We ran harmonic transition-state theory on r2SCAN+rVV10//rev-vdW-DF2 on the elementary step RhCl(CO)2* → RhCl(CO)* + CO* on Rh(211) at an H precoverage of 11.2 nm⁻² (supercell area of 1.07 nm²) (remark: the same calculation in rev-vdW-DF2 missed its lab check on clean surfaces' barriers; the barrier may be too high, as the path starts above the reactants' lowest state; the slab's lower magnetic state isn't used; may be too fast, as any rise to the separated fragments isn't counted) and found that its log₁₀ of the forward rate constant kf (s⁻¹) at 200 °C is 10.2, its log₁₀ of the forward rate constant kf (s⁻¹) at 300 °C is 10.7 and its log₁₀ of the forward rate constant kf (s⁻¹) at 400 °C is 11.0.